Formula, Case, Functional, Minimum interatomic distance between O of the adsorbed molecule and Mo of the substrate surface [Å], d_min(Mo_mol–Mo_surf) [Å], "Δz of the precursor's Mo from the undisturbed layer's top heavy atom, positive above it [Å]", net QTAIM (Bader) charge of the adsorbed species [e]
clean Mo(110) surface, "MoO2Cl2 adsorbed on a full inhibitor layer of 1,2,4-triazole (bound by triazole → C2H3N3*; 2.6 per nm²), less one molecule per cell,, supercell area of 1.54 nm²", r2SCAN+rVV10, 2.05, 2.35, -0.3, -2.47